1. WN (space group Pm-3m), Zn on W's site: optB86b-vdW on r2SCAN geometries (remark: not checked against measurements) E_sol(Zn), μ_Zn = E_bulk(Zn), μ_W = E_bulk(W) 2.77 eV
2. reduced-density amorphous InGaZnO4 (ρ = 5.24 g cm⁻³), O atom (bonded to 1 In, 1 Ga and 1 Zn at 1.81 to 2.14 Å), quenched structure 7, no defects: HSE06 on r2SCAN geometries (remark: such values missed their lab check; a learned potential made the glass) ¹⁷O C_Q 3.70 MHz
3. a-Al2O3 (7.2 OH/nm²), reaction [C6H6N]* + MoCp2H2 → H* + [C6H6N]MoH(C5H5)2 (MoCp2H2 = bis(cyclopentadienyl)dihydridomolybdenum) at a full inhibitor layer of aniline (bound by aniline + OH* → C6H6N* + H2O; 4.5 per nm²), less one molecule per cell,, 1.11 nm² of surface per supercell: HSE06-D3(BJ)//r2SCAN+rVV10 (remark: not checked against measurements; from a constrained structure, not a true saddle; one patch of a glass that a learned potential made; the slab has a lower form) transition-state energy relative to the separated reactants 2.49 eV, activation barrier relative to the adsorbed state 3.25 eV
4. H-adsorbed Si(111) (θ = 11.7 H/nm², clean starting surface: 2×2 with adatoms and rest atoms), removal of one surface atom as SiH3(g), periodic surface cell, 1.53 nm² in area: HSE06//r2SCAN+rVV10 (remark: not checked against measurements; a rebuilt layer, which a real surface needn't reach; an upper bound) energy required for removal at the least strongly held site found, any ligands being taken from the surface 2.92 eV
5. TiCl3(ads) → TiCl2(ads) + Cl(ads) on TiSi2(111) (C54 phase, Si termination, Si precoverage 13.2 nm⁻²), slab area 1.36 × 10⁻¹⁴ cm² per cell: r2SCAN+rVV10//rev-vdW-DF2 (remark: the same calculation in rev-vdW-DF2 missed its lab check on clean surfaces' barriers; the search may have missed a lower arrangement of the layer) transition-state energy relative to the adsorbed reactant 0.92 eV
6. WF6 adsorbed on bare Ta(110), coverage 0.81 per nm², intact: vdW-DF2 (remark: at best metastable, as a reacted form is lower in r2SCAN+rVV10) shortest interfacial F-Ta bond, adsorbate F to substrate Ta 2.15 angstrom
7. reaction 2 TiAl(s) + TiCl4(g) → TiAl2(s) + 2 TiCl2(s): r2SCAN+rVV10//rev-vdW-DF2 (remark: this method missed its lab check, putting depositions too far uphill) reaction energy from total electronic energies -1.97 eV, reaction free energy at 200 °C with each gas at 1 bar -0.75 eV, reaction free energy at 300 °C with each gas at 1 bar -0.51 eV, reaction free energy at 400 °C with each gas at 1 bar -0.28 eV
8. amorphous Si3N4 with 4.3 NH2 and 4.3 NH per nm², Mo(C6H6)2 adsorbed on a full inhibitor layer of acetic acid (bound by AcOH + NH2* → C2H3O2* + NH3; 4.3 per nm²), less one molecule per cell,, 1.16 nm² cell: transition-state theory on r2SCAN+rVV10 (remark: not checked against measurements; a structure isn't fully relaxed; one patch of a glass that a learned potential made; the slab has a lower form; with estimated vibrations) activation energy of non-dissociative desorption at 250 °C (Arrhenius) 0.71 eV, log10 A (s⁻¹), molecular desorption, 250 °C 16.4, 150 °C rate constant for desorption as the intact molecule, as log10(k/s⁻¹) 7.9, 250 °C rate constant for desorption as the intact molecule, as log10(k/s⁻¹) 9.6, 350 °C rate constant for desorption as the intact molecule, as log10(k/s⁻¹) 10.7
9. breakdown of IrH(PF3) already adsorbed on iridium (111) into IrH* and PF3*: harmonic transition-state theory on optB88-vdW//rev-vdW-DF2 (remark: the same calculation in rev-vdW-DF2 missed its lab check on barriers; an earlier saddle may be higher) log10 of the forward rate coefficient in s⁻¹ at 200 °C 4.9, log10 of the forward rate coefficient in s⁻¹ at 300 °C 6.3, log10 of the forward rate coefficient in s⁻¹ at 400 °C 7.2, base-10 logarithm of the per-site reverse rate constant in s⁻¹ at 300 °C and unit coverages 6.5
10. amorphous SiO2 surface at a coverage of 4.1 Si-CH3 groups per nm², O atom (in C5H2F6O2; bonded to C, and to Si of the surface; accepting an H bond from O) of reacted hexafluoroacetylacetone (enol) (turned into C6H5F6O2 (with CH3 from the slab, on Si)), coverage 0.69 × 10¹⁴ cm⁻²: r2SCAN ΔSCF on r2SCAN+rVV10 geometries (remark: its lab check passed, but had no case like this; one small patch, and a learned potential made the glass; other products may be lower) O 1s core ionization energy (relative to the vacuum level of the surface with no adsorbate, calibrated using one experimental peak) 537.77 eV, ΔBE(O 1s) vs. the substrate peak 0.43 eV, O 1s CLS in the initial-state approximation, relative to the substrate peak 0.65 eV, O 1s final-state shift vs. the substrate line -0.22 eV
11. a-InGaZnO (In:Ga:Zn = 3:1:2), O atom (bonded to 3 In and 1 Zn; 3.34 Å from the defect) at an O vacancy holding one H (charge +1; as H on metal; the missing O was bonded to 3 In and 1 Ga; nearest metals In at 2.0 Å, In at 2.2 Å, In at 2.3 Å, Ga at 2.8 Å and Zn at 3.2 Å): DFT-r2SCAN (remark: not checked against measurements; a learned potential made the glass; without the cell's charged background, about 0.2 eV higher per unit of positive charge; with the core hole its sign may differ) initial-state O 1s core-level binding energy shift relative to the O average in the defect-free film -0.20 eV, initial-state contribution to the O 1s binding energy shift, referenced to the same atom with no defect present 0.00 eV
12. nickel (space group Fm-3m), Mn on Ni's site at the 1/2⟨110⟩ edge dislocation, slip vector 1/2⟨110⟩ on (111), line sense along ⟨112⟩, one defect per 8.7 Å of dislocation length: RPBE Mn nearest-neighbour distance at the dislocation core 2.45 angstrom, Löwdin atomic charge of Mn at the dislocation core 0.35 e, Hirshfeld moment on the Mn atom at the dislocation core 3.36 μB, distance of the lowest-energy site from the dislocation core centre 3.0 angstrom, excess Voronoi volume of its most stable site in the clean dislocation core 6.4 %
13. a-Ta2O5 (4.7 OH/nm²), reaction C5H13O2Si* + H* → C3H8 + C2H6O2Si* at a full inhibitor layer of trimethoxy(propyl)silane (bound by Si(nPr)(OMe)3 + H* → SiC5H13O2* + CH4O; 1.6 per nm²), 1.27 nm² of surface per supercell: r2SCAN+rVV10 (remark: this method missed its lab check on layers' densities and losses; one patch of a glass that a learned potential made; the gaseous product is hardly bound there; the slab has a lower form) ΔE_rxn (adsorbed products) 1.32 eV
14. gaseous MoCl2(OMe)⁻, quintet, anion of: dichloro(methoxo)molybdenum: ωB97X-D3(BJ) zero-point energy 1.165 eV, lowest vibrational frequency in the harmonic approximation 53 cm⁻¹, harmonic wavenumber of the highest-frequency mode 3025 cm⁻¹
15. Mo(110)-(2×1)-O (θ = 1/2, 3-fold hollow sites), S atom (bonded to 2 H, and to Mo of the surface) of intact adsorbed H2S, coverage 0.89 × 10¹⁴ cm⁻²: r2SCAN on r2SCAN+rVV10 geometries (remark: at best metastable, as a reacted form is lower) Bader charge on S in the ground state 0.03 e, Bader atomic charge q(S) in the core-hole final state, hole charge counted -0.16 e, change in adsorbate Bader electron population from the ground state to the core-hole state (overestimates electron transfer) 0.58
16. gas-phase dissociation Rh(MeCp)2⁻ → Rh(MeCp) + MeCp⁻: ωB97M-V//ωB97X-D3(BJ) (remark: not checked against measurements; a ground state's spin is unsure) 0 K dissociation energy 2.33 eV
17. one Ru atom on a substrate-free InSe single layer with an isolated Se vacancy in the uppermost Se plane: RPBE on r2SCAN+rVV10 geometries (remark: the same calculation in r2SCAN+rVV10 missed its lab check) Eb at the lowest-energy site, relative to the free atom (positive = bound) 5.41 eV, energy of the transition state for crossing the sheet, with the free atom as zero -1.46 eV, energy of the lowest-energy site referenced to the adatom on the pristine sheet -4.42 eV, transition-state energy for passing through the sheet, relative to an adatom on the pristine sheet -0.46 eV
18. gas-phase reaction TiF4 + H2O → TiF3(OH) + HF: PBE0-D3(BJ) (remark: not checked against measurements) enthalpy of reaction at 298 K 38.2 kJ/mol, entropy of reaction at 298 K and 1 bar 24 J/(mol K)
19. clean Pt(111), reaction MoO2Cl2 → MoO2Cl* + Cl* at a full inhibitor layer of bis(dimethylamino)dimethylsilane (bound by SiMe2(NMe2)2 → SiC6H17N2* + ½ H2; 1.2 per nm²), less one molecule per cell,, 1.67 nm² supercell, gas pressure 10 Pa: transition-state theory on optB88-vdW//r2SCAN+rVV10 (remark: not checked against measurements; the product can fall back, so it assumes a further step that takes 1 s; with estimated vibrations) log10 of the net rate per site in s⁻¹ at 250 °C, for this reaction in the absence of competing ones 2.3, log10 of the net rate per site in s⁻¹ at 400 °C, for this reaction in the absence of competing ones -1.1, log10 of the net rate per site in s⁻¹ at 550 °C, for this reaction in the absence of competing ones -3.2
20. a bilayer of WSSe (S-W-Se from the bottom) on MoSSe (Se-Mo-S from the bottom) with its upper layer shifted 5/12 of the cell's long diagonal from AbA AcA stacking, sites lettered from the bottom, anions in capitals, strained to a common lattice, AbA BaB is at 1/3: r2SCAN+rVV10 (remark: not checked against measurements) stacking energy relative to AbA BaB 8.94 meV per unit cell, interlayer spacing d (between the facing atomic planes) 3.158 angstrom, ΔV (top vacuum − bottom vacuum) 8.2 mV
21. (Y, Al) co-substituted perovskite SrTiO3 (3 Y on Sr sites and 3 Al on Ti sites per 8 formula units), single SQS realization, relaxed to zero stress then held at constant strain, P1 symmetry, a ≤ b ≤ c in the pseudocubic frame, monodomain state at 0 K: DFT-PBEsol (remark: the same calculation in r2SCAN+rVV10 missed its lab check; the cell is polar, so this may be a frozen ferroelectric's response; omits the quantum motion that keeps real SrTiO3 non-polar) average static dielectric constant 85.4, εa(0) 112, static dielectric constant along b 97.2, static εr along c 47.3
22. gaseous Co(CO)2(NO)(PH3), name: dicarbonyl(nitrosyl)(phosphine)cobalt: ωB97M-V//ωB97X-D3(BJ) (remark: not checked against measurements; spin-contaminated) ionisation energy (vertical) 7.95 eV, adiabatic IE 7.04 eV, adiabatic EA 0.73 eV, vertical photodetachment energy of the anion 1.37 eV
23. CH3N(CH3)CHC(CH3)O* decomposition to CH3N(CH)CH3* + CH3CO* on an Ni-terminated δ-Ni2Si(100) slab with axes labelled so that b < a < c: rev-vdW-DF2 (remark: not checked against measurements) reaction energy relative to isolated adsorbed species, without coadsorbate interactions 0.61 eV
24. amorphous In2O3, O atom (bonded to 4 In; 3.32 Å from the defect) at an O vacancy holding one H (charge +1; as H on metal; the missing O was bonded to 4 In; nearest metals In at 2.0 Å, In at 2.1 Å, In at 2.4 Å, In at 2.4 Å and In at 3.7 Å): DFT-r2SCAN (remark: such values missed their lab check; a learned potential made the glass) ¹⁷O C_Q -1.22 MHz, quadrupolar asymmetry parameter ηQ 0.40
25. hydroxyl-covered β-Ga2O3(010) surface bearing 5.8 terminal and 5.8 bridging OH groups nm⁻², reaction O-H* + Zr(NMe2)4 → O-Zr(NMe2)3* + HNMe2 (first ligand exchange), slab model with a 1.37 nm² lateral cell: RPBE//r2SCAN+rVV10 (remark: not checked against measurements; other bonds change too) reaction energy from separated reactants to separated products -0.09 eV, reaction energy from separated reactants to adsorbed products, before desorption 0.10 eV, energy required to desorb the gaseous product -0.19 eV
26. clean monoclinic ZrO2(-111) surface, reaction Zr* + 2 BBr3(g) → [2 B in Zr's place, with 2 Br adsorbed]* + ZrBr4(g) at a top Zr atom (originally bonded to 6 O), periodic surface cell, 1.33 nm² in area: ωB97M-V//r2SCAN+rVV10 (remark: not checked against measurements) calculated reaction energy of the conversion reaction -5.83 eV
27. HBr adsorbate on a clean RuAl(110) substrate, 1.00 intact molecules per nm²: r2SCAN+rVV10 (remark: at best metastable, as a reacted form is lower in r2SCAN+rVV10) net Bader charge of the adsorbate 0.04 e, Δφ upon adsorption -0.50 eV
28. monoclinic hafnium oxide, B_{i} defect, μ_tot(q = -2) = 1 μB, μ_tot(q = -3) = 0 μB, q = -2 in a metastable atomic configuration: DFT-r2SCAN (remark: one charge is never the lowest (negative U); the host also self-traps holes; such energies were too low in their lab check) classical (Franck-Condon) emission energy for radiative hole capture at charge -3 2.88 eV
29. interstitial H near the pseudomorphic Al0.5Ga0.5N/GaN(0001) interface, 2.4 Å into the Al0.5Ga0.5N from interface 1, the Ga face, (0001), of GaN against Al0.5Ga0.5N, bonded to 1 N at charge +1, bonded to 2 Al + 1 Ga at charge -1, Fermi level at the VBM of GaN, against H2 molecules: HISS (remark: one site in one model; its depth differs with its charge; not checked against measurements) formation energy (q = +1) -1.15 eV
30. Al2O3 on Si(001) with an interfacial SiO2 layer, mean line of the regular Si atoms inside the amorphous SiO2 on the channel's upper face in a stack: HSE06 ΔSCF (remark: one small model of the interface; includes this model's interface dipole) EB(Si 2p) relative to E_VBM(Si), calibrated to one measured peak 103.02 eV
31. the gas-phase reaction As(OSiMe3)3 → As(OSiMe3)2 + OSiMe3: a collision-limit estimate on r2SCAN-D4//PBE0-D3(BJ) (remark: not checked against measurements) log₁₀ of the upper-bound high-pressure-limit rate coefficient in s⁻¹ at 200 °C -20.9, log₁₀ of the upper-bound high-pressure-limit rate coefficient in s⁻¹ at 300 °C -13.6, log₁₀ of the upper-bound high-pressure-limit rate coefficient in s⁻¹ at 400 °C -8.4
32. polar o-phase (Pca21) Hf0.5Zr0.5O2 (011) film with 3 layers of metal ions and vacuum on both sides, alternately stacked Hf and Zr planes, polar direction parallel to c, bare faces designated by the polarization of the bulk-truncated slab: one-shot HSE06 on r2SCAN+rVV10 orbitals and geometries (remark: not checked against measurements; the film left that phase as it relaxed, and what it became depends on the search; the k-mesh can miss a band edge) IE (positive polar face) 6.96 eV, ionisation potential at the negatively polarised face 8.38 eV, χ (P⁺ surface) 1.66 eV, electron affinity E_vac − EC on the side with negative bound polarization charge 3.08 eV, calculated band gap (counting any surface states) 5.30 eV